{"compound": "Pt3Al", "space_group": "Pm-3m", "system": "-1.6% biaxial strain in the (001) plane", "method": "MEAM (force field)", "volume [Å³/atom]": 14.3}